First-principles data

* scandium tantalate (#13), under an applied pressure of 10 GPa: RPBE (remark: doubtful: it includes the strain energy of another functional's geometry) enthalpy with the P-4m2 phase taken as zero -107.3 meV per atom
* bismuth antimonate (#52), under an applied pressure of 5 GPa: PBEsol enthalpy with the P-4m2 phase taken as zero -289.8 meV per atom
* M'-lutetium tantalate, under an applied pressure of 5 GPa: SevenNet-l3i5 (machine-learned potential) enthalpy with the P-4m2 phase taken as zero -165.8 meV per atom